1. 4L-WS<sub>2</sub> (AbA BcB AbA BaB), site letters run upward through the stack, cations lowercase and anions uppercase: r2SCAN+rVV10 (remark: not checked against measurements) proportion of the conduction-band-edge state localised in layer 1 from the bottom 10 %, proportion of the conduction-band-edge state localised in layer 2 from the bottom 22 %, proportion of the conduction-band-edge state localised in layer 3 from the bottom 44 %, proportion of the conduction-band-edge state localised in layer 4 from the bottom 24 %
2. gas-phase ion-pair formation e⁻ + TiMeF2 → TiMeF⁺ + F⁻ + e⁻: r2SCAN-D4//ωB97X-D3(BJ) (remark: not checked against measurements) E<sub>th</sub> (thermochemical, 0 K) 10.45 eV
3. CH2C(O)CHC(CH2)O adsorbed on Ru(0001): rev-vdW-DF2 nearest-neighbour C_ads–Ru_surf distance 2.16 Å, nearest-neighbour O_ads–Ru_surf distance 2.05 Å, longest C-C bond length in the adsorbate 1.47 Å, longest carbon-oxygen bond length in the adsorbate 1.33 Å
4. the reaction P2* → 2 P* on Si-terminated TaSi2(10-12): r2SCAN+rVV10//rev-vdW-DF2 (remark: not checked against measurements; the surface itself rearranges) reaction energy relative to isolated adsorbed species, without coadsorbate interactions -0.11 eV